crystal, system, theory, mean Rh-O bond length between added atoms and the substrate [Å], mean Si-O bond length between added atoms and the substrate [Å]
"MnP-type RhSi(010) exposed to 15.6 oxygen atoms per nm², deposited randomly, post-deposition annealed", "arithmetic mean, n = 2 samples, simulation cell 142 Å² in area", DFT (r2SCAN), 2.13, 1.65